crystal	symmetry	method	remark	E_mix (ref. LuS and LuSe, both Fm-3m) [meV/atom]
Lu4Se3S	Pm-3m	r2SCAN+D4+SOC	doubtful: it includes the strain energy of another functional's geometry	20.70
Lu4SeS3	Pm-3m, cubic	DFT-LDA	doubtful: it includes the strain energy of another functional's geometry	22.96
Lu2SeS	P4/mmm, tetragonal	DFT-LDA	doubtful: it includes the strain energy of another functional's geometry	29.21